With RPBE on rescaled rev-vdW-DF2 geometries, we obtain for Zn in place of one Si atom in the top plane of the Si-terminated NbSi2(10-12) surface (remark: the same calculation in rev-vdW-DF2 missed its lab check on pure metals) a substitution energy (Zn taken from solid Zn, Si returned to solid Si) of 1.03 eV and a segregation energy (from the like site 4.1 Å deep, negative if this site is favored) of -0.13 eV.

With r2SCAN+rVV10 on rescaled rev-vdW-DF2 geometries, we obtain for N in place of one Ru atom 4.4 Å below the Ru(10-11) surface (N relaxes off the site) (remark: the same calculation in rev-vdW-DF2 missed its lab check on pure metals) a substitution energy (N taken from gaseous NH3 minus 3/2 H2, Ru returned to solid Ru) of 4.27 eV.

Calculations on one Al atom replacing one Si atom 3.1 Å under the Si-terminated (011) face of PtSi (shortest axis b, longest axis c) with r2SCAN+rVV10 on rescaled rev-vdW-DF2 geometries (remark: the same calculation in rev-vdW-DF2 missed its lab check on pure metals) yield a substitution energy (Al taken from solid Al, Si returned to solid Si) of -0.96 eV and a segregation energy (from the like site 5.1 Å deep, negative if this site is favored) of -0.07 eV.

Calculations on Ga substituted at the Ta position in non-crystalline Ta₂N (avg. over sites) with RPBE on r2SCAN geometries (remark: not checked against measurements; a learned potential made the glass) yield a substitution energy (against bulk Ga and bulk Ta) of 1.48 eV.

Calculations on one niobium atom incorporated on the scandium sublattice of Al₃Sc at 4.9 Å below the Al/Sc-terminated (111) face with BEEF-vdW on rescaled rev-vdW-DF2 geometries (remark: the same calculation in rev-vdW-DF2 missed its lab check on pure metals) yield a substitution energy (Nb taken from solid Nb, Sc returned to solid Sc) of 0.47 eV.

Calculations on O in place of one Si atom 2.5 Å below the Si-terminated tetragonal WSi2(112) surface with BEEF-vdW on rescaled rev-vdW-DF2 geometries (remark: the same calculation in rev-vdW-DF2 missed its lab check on pure metals; metastable, as a structure with a displaced host atom lies over 1 eV lower) yield a substitution energy (O taken from gaseous H2O minus H2, Si returned to solid Si) of 3.28 eV and a segregation energy (from the like site 4.4 Å deep, negative if this site is favored) of -0.30 eV.

With rev-vdW-DF2, we obtain for substitutional F at the Ni site 0.5 Å below the Ni/Si-terminated NiSi(111) surface (lattice constants ordered b < a < c, fluorine displaced from the site upon relaxation) (remark: this method missed its lab check on pure metals; a host atom moved far off its site; metastable, as the impurity lies lower away from the site) a substitution energy (F taken from gaseous HF minus ½ H2, Ni returned to ferromagnetic solid Ni) of 0.27 eV and a segregation energy (from the like site 4.0 Å deep, negative if this site is favored) of -2.78 eV.

Calculations on Pt substituting for one Ni atom at a depth of 1.4 Å in Al-terminated NiAl(100) with RPBE on rescaled rev-vdW-DF2 geometries (remark: the same calculation in rev-vdW-DF2 missed its lab check on pure metals; the clean slab may be magnetic) yield a substitution energy (Pt taken from solid Pt, Ni returned to ferromagnetic solid Ni) of -0.68 eV.

Calculations on one gallium atom incorporated in MnP-type RhSi at the silicon lattice site 2.6 Å below the (011) surface terminated by silicon (shortest axis b, longest axis c) with RPBE on rescaled rev-vdW-DF2 geometries (remark: the same calculation in rev-vdW-DF2 missed its lab check on pure metals) yield a substitution energy (Ga taken from gaseous GaH3 minus 3/2 H2, Si returned to solid Si) of -0.45 eV and a segregation energy (from the like site 4.2 Å deep, negative if this site is favored) of -0.03 eV.

With rev-vdW-DF2, we obtain for the Br_Si defect in the topmost plane of the Si-terminated (110) surface of Mo₃Si (off-site relaxation of Br) (remark: this method missed its lab check on pure metals) a substitution energy (Br taken from gaseous HBr minus ½ H2, Si returned to solid Si) of 0.20 eV and a segregation energy (from the like site 3.2 Å deep, negative if this site is favored) of -4.84 eV.

Calculations on Mo substituting for one Si atom in the top layer of the Co/Si-terminated CoSi(100) surface with r2SCAN+rVV10 on rescaled rev-vdW-DF2 geometries (remark: the same calculation in rev-vdW-DF2 missed its lab check on pure metals; the slab may have a lower magnetic state; the clean slab may be magnetic) yield a substitution energy (Mo taken from solid Mo, Si returned to solid Si) of 2.08 eV.

With rev-vdW-DF2, we obtain for Ni in place of one Si atom 1.5 Å below the Si-terminated CoSi2(111) surface (remark: this method missed its lab check on pure metals; the thin clean slab is slightly more stable with its upper planes slid) a substitution energy (Ni taken from ferromagnetic solid Ni, Si returned to solid Si) of 0.80 eV and a segregation energy (from the like site 6.1 Å deep, negative if this site is favored) of 0.15 eV.

With RPBE on r2SCAN geometries, we obtain for Ge substituted at the Ru position in non-crystalline Ru₅₀Ta₅₀ (avg. over sites) (remark: not checked against measurements; a learned potential made the glass; only 2 sites gave a value) a substitution energy (against bulk Ge and bulk Ru) of -0.27 eV.

Calculations on Hf in place of one Rh atom in the top plane of the Rh(111) surface with r2SCAN+rVV10 on rescaled rev-vdW-DF2 geometries (remark: the same calculation in rev-vdW-DF2 missed its lab check on pure metals; the slab may have a lower magnetic state) yield a substitution energy (Hf taken from solid Hf, Rh returned to solid Rh) of -2.78 eV and a segregation energy (from the like site 4.3 Å deep, negative if this site is favored) of -0.20 eV.

Calculations on Sb substituting for one Ti atom at a depth of 4.0 Å in Al-terminated Al₃Ti(110) (off-site relaxation of Sb) with rev-vdW-DF2 (remark: this method missed its lab check on pure metals) yield a substitution energy (Sb taken from gaseous SbH3 minus 3/2 H2, Ti returned to solid Ti) of 0.82 eV.

With rev-vdW-DF2, we obtain for the Si-terminated (112) slab of tetragonal MoSi₂ with In substituted at one Si site 4.4 Å below the surface (remark: this method missed its lab check on pure metals) a substitution energy (In taken from gaseous InH3 minus 3/2 H2, Si returned to solid Si) of 0.06 eV.

Calculations on W in place of one Cu atom 1.2 Å below the Cu(110) surface with rev-vdW-DF2 (remark: this method missed its lab check on pure metals) yield a substitution energy (W taken from solid W, Cu returned to solid Cu) of 2.10 eV and a segregation energy (from the like site 3.7 Å deep, negative if this site is favored) of 0.04 eV.

With r2SCAN+rVV10 on rescaled rev-vdW-DF2 geometries, we obtain for the Pd_Al defect in the topmost plane of the Al-terminated (100) surface of RuAl (remark: the same calculation in rev-vdW-DF2 missed its lab check on pure metals) a substitution energy (Pd taken from solid Pd, Al returned to solid Al) of 1.50 eV and a segregation energy (from the like site 5.8 Å deep, negative if this site is favored) of -1.00 eV.

With rev-vdW-DF2, we obtain for N-doped Ir(100) (one substitutional N in the topmost layer) (off-site relaxation of N) (remark: this method missed its lab check on pure metals; the real surface reconstructs, unlike this one) a substitution energy (N taken from gaseous NH3 minus 3/2 H2, Ir returned to solid Ir) of 1.17 eV and a segregation energy (from the like site 3.8 Å deep, negative if this site is favored) of -3.55 eV.

With rev-vdW-DF2, we obtain for W-doped Mo(111) (one substitutional dopant, site 0.7 Å below the surface) (remark: this method missed its lab check on pure metals) a substitution energy (W taken from solid W, Mo returned to solid Mo) of 0.10 eV and a segregation energy (from the like site 5.2 Å deep, negative if this site is favored) of 0.09 eV.

Calculations on one magnesium atom incorporated on the cobalt sublattice of CoAl at 4.1 Å below the Al/Co-terminated (110) face with RPBE on rescaled rev-vdW-DF2 geometries (remark: the same calculation in rev-vdW-DF2 missed its lab check on pure metals) yield a substitution energy (Mg taken from solid Mg, Co returned to ferromagnetic solid Co) of 2.31 eV.

Calculations on Hf in place of one Ir atom 2.3 Å below the Al/Ir-terminated IrAl(110) surface with r2SCAN+rVV10 on rescaled rev-vdW-DF2 geometries (remark: the same calculation in rev-vdW-DF2 missed its lab check on pure metals) yield a substitution energy (Hf taken from solid Hf, Ir returned to solid Ir) of 0.69 eV and a segregation energy (from the like site 4.4 Å deep, negative if this site is favored) of -1.58 eV.

With rev-vdW-DF2, we obtain for Ni substituting for one Ta atom at a depth of 1.2 Å in Si-terminated TaSi₂(101̄2) (remark: this method missed its lab check on pure metals) a substitution energy (Ni taken from ferromagnetic solid Ni, Ta returned to solid Ta) of 0.85 eV and a segregation energy (from the like site 4.2 Å deep, negative if this site is favored) of -1.50 eV.

With rev-vdW-DF2, we obtain for In-doped W(100) (one substitutional dopant, site 1.5 Å below the surface) (remark: this method missed its lab check on pure metals) a substitution energy (In taken from gaseous InH3 minus 3/2 H2, W returned to solid W) of -0.70 eV and a segregation energy (from the like site 4.6 Å deep, negative if this site is favored) of -0.85 eV.